TaMo (P4/nmm), (100) surface, 6.4 Å film
functional: r2SCAN meta-GGA
remark: doubtful
density of electronic states g(E) within roughly 0.2 eV on either side of the Fermi level: 1.001 states/eV per atom

GeIn₂STe₂ (P3m1, trigonal)
functional: optPBE-vdW
density of electronic states g(E) within roughly 0.2 eV on either side of the Fermi level: 0.438 states/eV per atom